cleavage of adsorbed cyclo[CH(SiCl)CHCHCHCH] into adsorbed cyclopentadienyl and adsorbed SiCl on the Si-terminated NbSi<sub>2</sub>(10-12) surface by r2SCAN+rVV10//rev-vdW-DF2 (remark: not checked against measurements) -> energy of reaction with all species adsorbed separately -0.44 eV
Rh(MeCp)(chd) adsorbed on Rh(111), chd: 1,3-cyclohexadiene by rev-vdW-DF2 (remark: this method missed its lab check on binding energies) -> Gibbs free energy change on adsorption (harmonic) at 200 °C and 10 Pa -0.07 eV, Gibbs free energy change on adsorption (harmonic) at 300 °C and 10 Pa 0.20 eV, Gibbs free energy change on adsorption (harmonic) at 400 °C and 10 Pa 0.47 eV
antipolar o-HfO<sub>2</sub> (Pbca) with Ti substituted at 6.25% of the cation sites, clamped to the polar phase's (001) plane at -2% biaxial strain, in its own lowest orientation, one quasi-random Hf30Ti2O64 cell by r2SCAN+rVV10 (remark: not checked against measurements) -> smallest pseudocubic lattice constant 4.899 Å, intermediate pseudocubic lattice constant 5.118 Å, longest pseudocubic lattice constant 5.207 Å
α-cristobalite SiO<sub>2</sub>(101) slab bearing 4.9 NH<sub>2</sub> per square nanometer of surface, gain peak (mostly the antisymmetric C-H stretch of CH3 bonded to Si) in the infrared difference spectrum (after less before, reacting groups only, field normal to the surface, 20 cm-1 line width) of the step N-H* + SiMe3(NMe2) → N-SiMe3* + HNMe2, 1.6 nm² cell by r2SCAN+rVV10 (remark: not checked against measurements; one of several forms of this termination; the product may have lower forms) -> IR intensity gain per cell, expressed as a single line of equal peak height 22 km/mol
hcp Ru(0001) / 6 atomic planes of O-terminated rutile RuO2(100) / hcp Ru(0001) junction, listed from the bottom up, matched at 12:5:12 surface cells, strained by up to 3%, close-packed rows parallel by r2SCAN + Landauer transport (remark: this method missed its lab check on sharp joins of pure metals; an idealized interface; a layer is distorted or partly rebuilt) -> area-specific resistance 1.81 fΩ m², average reflection probability R 75.6 %, ballistic Landauer conductance per unit area 0.4174 ×10¹⁵ S/m²
monoclinic hafnium(IV) oxide, As substitutional on O (As<sub>O</sub>), threefold O site, charge -1, As relaxed off the site, no free-carrier scattering, 1e20 defects/cm³ by HSE06 (partly with r2SCAN force constants) + T-matrix and Boltzmann transport (remark: the same calculation in r2SCAN missed its lab check on dopants that give free carriers; the defect's scattering is probably a little low; the host's anharmonic force constants fit less well than usual) -> mean phonon-defect scattering rate at 1.5 THz (force-constant perturbation only) 9.2 ns⁻¹, mean phonon-defect scattering rate at 2 THz (force-constant perturbation only) 65 ns⁻¹, mean phonon-defect scattering rate at 3 THz (force-constant perturbation only) 97 ns⁻¹, mean phonon-defect scattering rate at 4 THz (force-constant perturbation only) 92 ns⁻¹, mean phonon-defect scattering rate at 6 THz (force-constant perturbation only) 140 ns⁻¹, mean phonon-defect scattering rate at 8 THz (force-constant perturbation only) 140 ns⁻¹
layered hexagonal (held flat) GaN with Sc on 25% of the cation sites, with the dopants confined to every second basal plane, stress-free, Ga36Sc12N48 cell by PBEsol (remark: not checked against measurements) -> relative energy with respect to the wurtzite phase 265.3 meV per formula unit
gaseous BH(NHMe)2⁺, doublet, cation of: bis(methylamino)borane by ωB97X-D3(BJ) -> Hirshfeld charge on B 0.22 e, Hirshfeld charge on the terminal H atom bonded to the central B -0.02 e, Hirshfeld charge on each methylamido ligand 0.40 e, Hirshfeld spin density on B -0.04, Hirshfeld spin on the terminal H bound directly to the central B -0.01, Hirshfeld spin population on each methylamido ligand 0.52
pristine TiN(100), tricarbonyl(trimethylenemethane)ruthenium adsorbed on a full inhibitor layer of bis(dimethylamino)dimethylsilane (bound by SiMe2(NMe2)2 → SiC4H12N* + C2H6N*; 1.1 per nm²), less one molecule per cell,, 1.78 nm² cell, gas at 10 Pa by transition-state theory on rev-vdW-DF2//r2SCAN+rVV10 (remark: not checked against measurements; its electronic state is in doubt; the adsorbed precursor has a lower state, perhaps behind a barrier; with estimated vibrations) -> log10 of the equilibrium fractional coverage by the intact molecule at 250 °C, ignoring reactions -8.6
bare InP(110) surface, reaction CBr4(g) → CBr3* + Br* (dissociative adsorption; CBr3 goes to the P atom and Br to the In atom) at two top atoms that surface each other across a trough (bare In and bare P), 1.47 nm² cell by transition-state theory on r2SCAN+rVV10 (remark: this method missed its lab check on barriers) -> base-10 logarithm of the per-site rate (s⁻¹, per free site) of barrier crossing from the gas at 1 Torr and 400 °C 3.5, base-10 logarithm of the per-site rate (s⁻¹, per free site) of barrier crossing from the gas at 1 Torr and 550 °C 3.3, base-10 logarithm of the per-site rate (s⁻¹, per free site) of barrier crossing from the gas at 1 Torr and 700 °C 3.3, log10 of the surface reaction rate constant in s⁻¹, starting from the adsorbed state, at 400 °C 9.9, log10 of the surface reaction rate constant in s⁻¹, starting from the adsorbed state, at 550 °C 10.6, log10 of the surface reaction rate constant in s⁻¹, starting from the adsorbed state, at 700 °C 11.1
Σ37 (610)[001] symmetric tilt grain boundary in fcc Ir by PBEsol (remark: not checked against measurements) -> work of separation 4.87 J/m^2
F on O's site in free-standing monolayer SnO by rev-vdW-DF2 (remark: such values missed their lab check) -> E(+/0) - E<sub>VBM</sub> 1.81 eV, E<sub>CBM</sub> - E(+/0) 1.24 eV, (+1/0) transition level referenced to vacuum -3.78 eV, E(0/−) - E<sub>VBM</sub> 2.49 eV, E<sub>CBM</sub> - E(0/−) 0.56 eV, (0/-1) transition level referenced to vacuum -3.09 eV
low-density a-InGaZnO<sub>4</sub> model with ρ = 4.75 g·cm⁻³, Ga atom (neighbours O at 1.83, 1.85 and 1.89 Å; nearest metal Ga at 2.90 Å; 1.66 Å from the defect) with the most spin in its sphere at an O vacancy (charge +1; the missing O was bonded to 2 Ga and 1 Zn; nearest metals Ga at 1.7 Å, Ga at 1.9 Å, Zn at 2.3 Å, Ga at 3.6 Å and In at 3.8 Å) by LAK on r2SCAN geometries (remark: a learned potential made the glass; this form is never the stable one in HSE06) -> site-projected s spin magnetisation (PAW sphere) 0.053 electrons, p-orbital spin population in the atom's PAW sphere 0.064 electrons, local d spin magnetization in the PAW sphere 0.015 electrons
zincblende Si<sub>0.5</sub>Ge<sub>0.5</sub> (No. 216), Zn interstitial (Zn<sub>i</sub>), an ordered alloy, in its lowest form at each charge by HSE06 (remark: not checked against measurements) -> V<sub>rel</sub> (q = 0) 13.9 Å3, formation energy sensitivity to equibiaxial tensile strain in the (001) plane for the defect with charge 0, ∂E<sub>form</sub>/∂ε -96 meV/%, formation energy change per unit tensile strain under [110] uniaxial stress, defect charge 0 -46 meV/%
amorphous InZnO_x (In/Zn = 1/5), O atom (bonded to 1 In and 3 Zn; 3.13 Å from the defect) at an O vacancy holding one H (charge -1; as H on metal; the missing O was bonded to 4 Zn; nearest metals Zn at 1.8 Å, Zn at 1.9 Å, Zn at 2.1 Å, Zn at 2.7 Å and Zn at 3.1 Å) by r²SCAN (remark: not checked against measurements; a learned potential made the glass; it may ionize in a larger cell; metals trap two of the electrons, and in HSE06 such forms are almost never as stable as charge +1; without the cell's charged background, about 0.2 eV higher per unit of positive charge; with the core hole its sign may differ) -> initial-state O 1s binding energy relative to the average for oxygen in the defect-free film -0.23 eV, initial-state chemical shift of the O 1s XPS binding energy from the same atom's defect-free value -0.17 eV
Al<sub>2</sub>O<sub>3</sub> on InGaZn<sub>4</sub>O<sub>7</sub> (both amorphous), O atom (bonded to 2 Zn at 1.92 to 2.04 Å and 1 In at 2.04 Å; 6.6 Å into the amorphous InGaZn4O7 from the interface) in a stack by r2SCAN ΔSCF on HSE06 geometries (remark: atoms' shifts narrowly missed their lab check; one small model of the interface) -> ΔBE(O 1s) vs. the amorphous InGaZn<sub>4</sub>O<sub>7</sub> interior mean -0.34 eV
chlorinated rutile TiO2(110), with 2.6 terminal Cl and 2.6 bridging Cl per nm², surface Cl atom (bonded to Ti; level with the surface's top heavy atom; one of 3 alike) by r2SCAN+rVV10 -> Cl–Ti bond length 2.21 Å
Si(111) capped by a monolayer of H, one on each topmost Si, etch step (*Si)3SiH + HF(g) → (*Si)3SiF + H2(g) (HF replacing H), 1.15 nm² cell by transition-state theory on HSE06-D3(BJ)//r2SCAN+rVV10 (remark: r2SCAN+rVV10 missed its lab check on barriers) -> log10 of the rate per empty site in s⁻¹ for gas-phase reactant at 1 Torr crossing the barrier at 25 °C -18.7, log10 of the rate per empty site in s⁻¹ for gas-phase reactant at 1 Torr crossing the barrier at 250 °C -9.2, log10 of the rate per empty site in s⁻¹ for gas-phase reactant at 1 Torr crossing the barrier at 600 °C -4.1, log10 of the surface reaction rate constant in s⁻¹ at 25 °C, from the adsorbed state -11.8
formation of MoO(N(CH<sub>3</sub>)<sub>2</sub>)Cl<sub>2</sub> and SiH<sub>3</sub>Cl from MoOCl<sub>3</sub> and SiH<sub>3</sub>N(CH<sub>3</sub>)<sub>2</sub> by gas-phase ligand exchange by transition-state theory with Eckart tunneling on r2SCAN-D4//ωB97X-D3(BJ) (remark: not checked against measurements; overstated, as the saddle lies below the reactants) -> log₁₀ of the second-order rate constant (cm³ molecule⁻¹ s⁻¹) in the infinite-pressure limit at 100 °C -13.2, log₁₀ of the second-order rate constant (cm³ molecule⁻¹ s⁻¹) in the infinite-pressure limit at 200 °C -13.8, log₁₀ of the second-order rate constant (cm³ molecule⁻¹ s⁻¹) in the infinite-pressure limit at 300 °C -14.1, log₁₀ of the second-order rate constant (cm³ molecule⁻¹ s⁻¹) in the infinite-pressure limit at 400 °C -14.4
AlN(10-10) surface with every top-layer Al capped by one NH<sub>2</sub> and every top-layer N capped by one H, reaction N-H* + HfCl4 → N-HfCl3* + HCl (first ligand exchange), 0.93 nm² cell by r2SCAN+rVV10 (remark: other bonds change too) -> r(Hf-N), bond formed, in the product geometry 1.96 Å
hydrogen transfer from adsorbed SiH<sub>2</sub>F to the Si-terminated (10-11) surface of hexagonal MoSi<sub>2</sub> to form adsorbed SiHF by r2SCAN+rVV10//rev-vdW-DF2 (remark: the same calculation in rev-vdW-DF2 missed its lab check; the surface itself rearranges; a pose with a barely broken bond is lower) -> barrier height from the adsorbed reactant to the transition state 0.06 eV
the reaction Ti(cyclo[CCHCHCHCHCH])(C6H6)* → Ti(C6H6)* + cyclo[CCHCHCHCHCH]* on Si-terminated C49-TiSi2(021) (axes a < c < b) by harmonic transition-state theory on rev-vdW-DF2 (remark: this method missed its lab check on barriers) -> base-10 logarithm of the forward reaction rate constant in s⁻¹ at 200 °C 7.6, base-10 logarithm of the forward reaction rate constant in s⁻¹ at 300 °C 8.7, base-10 logarithm of the forward reaction rate constant in s⁻¹ at 400 °C 9.4, log10 of the reverse reaction rate per site in s⁻¹ at unit coverages and 300 °C -1.2
titanium monoaluminide (No. 123), oxygen trapped by the titanium vacancy, O next to 2 Al and 3 Ti, including the vacancy's formation, O taken from O2 gas, removed Ti referred to the pure element by PBEsol on rescaled r2SCAN geometries (remark: not checked against measurements; run without spin, though r2SCAN would give the crystal moments) -> solution energy without ZPE correction -2.19 eV, ΔE<sub>sol</sub> (with r2SCAN ZPE correction) -2.17 eV
HfO<sub>2</sub> on SiO<sub>2</sub>/Si(001), Si atom (bonded to 1 O at 1.67 Å, 1 C at 1.86 Å and 2 Si at 2.31 to 2.33 Å; bonded to the added C; 0.7 Å into the Si from the Si/SiO2 interface at the channel's upper face) at a Si dangling bond (backed by two Si and one O) with added CH3 (charge 0; 0.2 Å into the amorphous SiO2 from the Si/SiO2 interface at the channel's upper face) in a stack by r2SCAN ΔSCF on HSE06 geometries (remark: atoms' shifts narrowly missed their lab check; one small model of the interface; the frozen core made Si's shifts 12% too large in test molecules) -> Si 2p binding energy shift with respect to the average in the interior of defect-free silicon 0.93 eV
amorphous Ta<sub>2</sub>O<sub>5</sub> with 4.7 OH/nm², reaction HfCp(OMe)3 → Hf(C5H5)(OMe)2* + OMe* (HfCp(OMe)3 = (cyclopentadienyl)trimethoxohafnium), 1.27 nm² cell, gas at 10 Pa by transition-state theory on rev-vdW-DF2//r2SCAN+rVV10 (remark: this method missed its lab check on sticking probabilities; crowded by its periodic images; includes a rearrangement of the surface; one patch of a glass that a learned potential made; the product can fall back, so it assumes a further step that takes 1 s; the saddle may be that of another motion; the slab has a lower form; with estimated vibrations) -> log10 of the net turnover frequency in s⁻¹ at 150 °C, neglecting competing reactions 2.1, log10 of the net turnover frequency in s⁻¹ at 250 °C, neglecting competing reactions -1.9, log10 of the net turnover frequency in s⁻¹ at 350 °C, neglecting competing reactions -4.7, log10 of the net turnover frequency in s⁻¹ at 450 °C, neglecting competing reactions -6.8
the gas-phase reaction Hf(MeCp)(OEt)3 → Hf(MeCp)(OEt)2 + OEt by ωB97M-V//PBE0-D3(BJ) (remark: not checked against measurements) -> bond strength as the dissociation enthalpy at T = 298 K 466.7 kJ/mol, reaction Gibbs free energy at 298 K and 1 bar 407 kJ/mol, reaction Gibbs free energy at 500 K and 1 bar 365 kJ/mol, reaction Gibbs free energy at 700 K and 1 bar 323 kJ/mol
a-InGaZnO (In:Ga:Zn = 1:2:1), In atom (neighbours O at 2.01, 2.18, 2.25, 2.49 and 2.58 Å; H at 1.82 Å; nearest metal In at 3.04 Å; 1.82 Å from the defect) at an O vacancy holding two H (charge 0; as two H on metals; the missing O was bonded to 3 In; nearest metals In at 2.1 Å, In at 2.1 Å, In at 2.1 Å, Ga at 3.2 Å and Zn at 3.7 Å) by r²SCAN (remark: not checked against measurements; a learned potential made the glass; with the core hole its sign may differ) -> initial-state In 1s binding energy relative to the average for indium in the defect-free film 0.53 eV, initial-state chemical shift of the In 1s XPS binding energy from the same atom's defect-free value 0.57 eV
tetragonal (P42/nmc) HfO<sub>2</sub>:Cd with Cd at a cation-site fraction of 9.38% and compensating V_O at an O-site fraction of 4.69%, stress-free, one quasi-random Hf29Cd3O61 cell by r2SCAN+rVV10 (remark: this method missed its lab check; the tetragonal cell is distorted, and is tetragonal only on average; linear only in small fields) -> direction-averaged clamped-strain static permittivity 30.9, lowest principal low-frequency permittivity at constant strain, electronic plus ionic 23.5, intermediate principal low-frequency dielectric constant at constant strain, ionic plus electronic 28.7, maximum principal value of the clamped static dielectric tensor (constant strain) 40.5
parallel bilayer of PtS2 on H-MoTe2 in AbA BcA stacking, sites lettered from the bottom, anions in capitals, strained to a common lattice by LDA (remark: not checked against measurements) -> valence band edge referenced to the upper vacuum level -5.588 eV, conduction band minimum relative to the top vacuum level -4.755 eV
elementary step CH<sub>2</sub>CH* + O* → CH<sub>2</sub>C* + OH* on Mo(321) by r2SCAN+rVV10//rev-vdW-DF2 (remark: not checked against measurements) -> energy of reaction with all species adsorbed separately 0.26 eV
gaseous GeF3⁻, anion of: trifluorogermyl radical by ωB97M-V//ωB97X-D3(BJ) -> GS spin multiplicity 1
the gas-phase dissociative ionization e⁻ + B(NMe3) → B + NMe3⁺ + 2 e⁻ by CCSD(T)//ωB97X-D3(BJ) (remark: not checked against measurements) -> minimum energy thermochemically required for the reaction at 0 K 8.73 eV